At the AMSET (r2SCAN's bands fitted to HSE06's, with spin-orbit coupling) level, tetragonal GaGeSbO₆ (space group P4₂nm, No. 102) (temperature: 300, bands: hse06, carriers: electrons, doping: 19) shows an AMSET-calculated electron mobility μe at 300 K of 312 cm2/V·s, an electron mobility μe at 300 K along the second-highest-mobility axis (AMSET) of 292 cm2/V·s, a relative contribution of polar optical phonons to electron scattering in the pure crystal at 300 K of 92 %, an intrinsic electron–polar-phonon scattering rate at 300 K of 19.4 per ps, an electron mobility at n = 10¹⁹ cm⁻³ and 300 K (AMSET) of 180 cm2/V·s and a σ (AMSET, ne = 10¹⁹ cm⁻³, T = 300 K) of 289 S/cm.
At the HSE06+D3 level, hexagonal Mo₁₂W₁₃Se₂₄S₂₆ (space group P6̄, No. 174) shows a theoretical band-gap energy of 1.52 eV.
According to DD-r2SCANH with spin-orbit coupling, tetragonal scandium tellurate (Sc₂TeO₆) (space group P4₂/mnm, No. 136) has a theoretical band-gap energy of 5.42 eV.
At the DFT-r2SCAN level, rhombohedral BiPbMgScLi₂ (space group R3m, No. 160) (temperature: 300, grain: 50) shows a largest principal value of the r2SCAN BTE lattice thermal conductivity tensor at 300 K of 11.13 W/(m·K), an isotopically pure average lattice thermal conductivity at 300 K (r2SCAN, BTE) of 10.43 W/(m·K), a Γ_4ph/Γ_total of heat-carrying phonons at 300 K (r2SCAN, BTE) of 39.5 %, a phonon MFP at 50% of cumulative κL at 300 K from the Boltzmann transport equation with r2SCAN of 108.5 nm, a κL along a at 300 K (BTE, r2SCAN) of 11.13 W/(m·K) and a lattice thermal cond. κ_latt ∥ b (T = 300 K, r2SCAN, Boltzmann eq.) of 11.13 W/(m·K).
At the DFT-r2SCAN level, the (110) face of orthorhombic MgCd₂ZnO₄ (magnesium cadmium zinc oxide) (space group Imma, No. 74) shows a valence band maximum below the vacuum level of 4.85 eV.
At the r2SCANh level, monoclinic TaLuNaRb₃O₆ (space group C2, No. 5) shows a volume of 15.5 Å³/atom.
According to r2SCAN+U, monoclinic LaCr₃O₆ (lanthanum chromium oxide) (space group C2/m, No. 12) has a shear modulus of 72 GPa and a modulus of elasticity of 185 GPa.
According to DFT-r2SCAN, hexagonal Sc₂SeS (space group P6₃/mmc, No. 194) has a magnetization M of 0.00 Bohr magnetons per atom.
At the r2SCAN+rVV10 level, the (100) surface of AgGaGeSe4 (space group I-4) shows an E_surf of 0.72 J/m2.
At the r2SCAN+rVV10 level, LiZr2Rh2CuPbSn (space group R3m) (temperature: 300) shows a largest principal value of the r2SCAN BTE lattice thermal conductivity tensor at 300 K of 1.29 W/(m·K), an isotopically pure average lattice thermal conductivity at 300 K (r2SCAN, BTE) of 1.24 W/(m·K), a Γ_4ph/Γ_total of heat-carrying phonons at 300 K (r2SCAN, BTE) of 26.8 %, a phonon MFP at 50% of cumulative κL at 300 K from the Boltzmann transport equation with r2SCAN of 12.8 nm, a κL along a at 300 K (BTE, r2SCAN) of 1.19 W/(m·K) and a lattice thermal cond. κ_latt ∥ b (T = 300 K, r2SCAN, Boltzmann eq.) of 1.19 W/(m·K).
At the DFT-r2SCAN level, cubic MnPtGe (manganese platinum germanide) (space group F4̄3m, No. 216) shows a hyperbolic window width ΔE of 0.00 eV, a chroma of 16, a L* value of 63, an a* (CIE 1976 L*a*b*) of 3, a b* component in CIE L*a*b* color space of -15 and a smallest principal plasma frequency ħω_p of 5.99 eV.
At the DFT-r2SCAN level, the (31-1) surface of Cu2MnSnO4 (space group P2/m) shows an E_surf of 0.63 J/m2.